Simulation summary

Within rev-vdW-DF2, AlCl adsorbed on Al/Co-terminated CoAl(110) is found to have a shortest Al-Co distance (adsorbate Al, surface Co) of 2.35 angstrom, a minimum Al-Al bond length between adsorbate and surface of 2.76 angstrom and an Al–Cl bond length in the adsorbate of 2.10 angstrom.
Within rev-vdW-DF2, AlH3(N(CH3)3) adsorbed on Co(0001) is found to have a shortest Al-Co distance (adsorbate Al, surface Co) of 2.30 angstrom, a shortest H-Co distance (adsorbate H, surface Co) of 1.60 angstrom, an Al–N bond length in the adsorbate of 2.00 angstrom, a C–N bond length in the adsorbate of 1.49 angstrom and a longest Al-H bond length in the adsorbate of 1.83 angstrom.